DFT results

Q: What does r2SCAN give for a chalcopyrite BeSiAs2(110) slab (remark: on (110), nearest to As and Si)?
A: The r2SCAN activation energy for H2 dissociation from the gas phase is 0.44 eV, the ΔE‡_diss(H2*, r²SCAN) is 0.50 eV and the H2 dissociation TS energy (r2SCAN) is 0.44 eV.

Q: What does r2SCAN give for the (131) surface of Pt4AuZn in Cmmm (remark: on (131), nearest to Pt)?
A: The r2SCAN final-state (FS) energy of CH4 split into neighbouring adsorbates is 0.34 eV.

Task: estimate the r2SCAN+rVV10 result for a monoclinic Sr2Pd2Sb(31-1) slab in No. 15.
Answer: γ_surf 0.8 J m-2

Q: What does LDA give for orthorhombic Ti3SnO in No. 63?
A: The enthalpy of formation is -1.5 eV/atom.

Task: estimate the r2SCAN result for the Co interstitial (Co_i) in rhombohedral HfTiN2 in No. 166.
Answer: binding energy of an extra cobalt atom to the host lattice -5.10 eV, volume occupied by a single inserted Co atom 16.2 Å3 and M_tot(host cell + one Co atom) − M_tot(host cell) 0.00 μB

Task: estimate the r2SCAN result for BaZnBe2O4 in P-62c.
Answer: density ρ 4.90 g/cm3, energy above the convex hull of competing phases 41 meV per atom and crystal binding energy relative to isolated atoms 5.39 eV/atom

Task: estimate the r2SCAN result for tetragonal MoCr4 in No. 87.
Answer: density ρ 7.49 g/cm3, energy above the convex hull of competing phases 97 meV per atom, crystal binding energy relative to isolated atoms 3.82 eV/atom and electronic DOS g(EF) 0.22 per eV per atom

Task: estimate the r2SCAN result for tetragonal HfFe4Ge2 in No. 136.
Answer: density ρ 9.30 g/cm3, energy above the convex hull of competing phases 97 meV per atom, crystal binding energy relative to isolated atoms 4.87 eV/atom and electronic DOS g(EF) 0.62 per eV per atom

Task: estimate the r2SCAN result for monoclinic Sr7Cu16CrO24 in No. 8.
Answer: enthalpy of formation -1.5 eV/atom

Q: What does r2SCAN give for Hf8N7H in Fm-3m?
A: The enthalpy of formation is -1.7 eV/atom.

Task: estimate the r2SCAN+rVV10 result for La16TiPd15Sb32 in I-42m.
Answer: enthalpy of formation -1.0 eV/atom

Q: What does r2SCANh give for CaV4O9 in P4/n?
A: The calculated band gap is 3.2 eV.

Q: What does r2SCAN+rVV10 give for trigonal Cs2LiRuI6 in No. 164?
A: The density ρ is 5.00 g/cm3, the energy above the convex hull of competing phases is 2 meV per atom and the crystal binding energy relative to isolated atoms is 2.91 eV/atom.

Q: What does r2SCAN give for orthorhombic Y8AlB32 in No. 44 (non-spin-polarized)?
A: The enthalpy of formation is -0.5 eV/atom.

Task: estimate the RPBE result for a tetragonal PrCu2Ge2(001) slab in No. 139 (slab: large).
Answer: adsorption energy of atomic sulfur at the GGA-RPBE level -1.85 eV

Task: estimate the r2SCAN+rVV10 result for a hexagonal TaReSi(11-21) slab in No. 189.
Answer: γ_surf 2.4 J m-2

Q: What does r2SCAN+rVV10 give for cubic MgCr2Se4 in No. 227?
A: The density ρ is 4.85 g/cm3, the energy above the convex hull of competing phases is -8 meV per atom and the crystal binding energy relative to isolated atoms is 3.90 eV/atom.

Task: estimate the r2SCAN+rVV10 result for a hexagonal GaTe(0001) slab in No. 194.
Answer: ionisation energy 5.2 eV
In the lab, GaTe (C2/m) shows an ionisation energy of 4.95 eV.

Q: What does HSE06 give for Ag3VO4 in I-42m?
A: The net magnetization is 0.0 Bohr magnetons per atom.

Q: What does HSE06 give for α-GeTe?
A: The calculated smallest direct band-gap energy Eg,dir is 0.95 eV.

Task: estimate the r2SCAN result for the (311) surface of Pt6ZnSb in Fm-3m.
Answer: γ_surf 1.6 J m-2

Q: What does RPBE give for a hexagonal PrMgIn(11-21) slab in No. 189?
A: The ΔE_ads(OH) at the RPBE level is -2.01 eV, the adsorption energy of atomic chlorine at the GGA-RPBE level is -2.54 eV and the RPBE ΔΔE_ads (Cl − OH) is -0.532 eV.

Q: What does r2SCAN give for tetragonal TaFe2B2 in No. 127?
A: The net magnetization is 0.0 Bohr magnetons per atom.

Task: estimate the r2SCAN result for rhombohedral Ni3S8 in No. 148 (remark: the magnetic order is undecided).
Answer: largest local moment 1.10 μB, magnetization 0.07 T, magnitude of the spin polarisation of the Fermi-level density of states 27 % and E(lowest non-FM order) − E(FM) -25 meV per magnetic atom